compound & symmetry & functional & remark & result \\
\hline
Zr3Pd3Al2Ga & Ama2 & DFT-LDA & doubtful: it includes the strain energy of another functional's geometry & E_f -0.79 eV/atom \\
Ti2Pd3Au4 & C2/m & r2SCAN meta-GGA & - & volume 16.0 Å³ per atom \\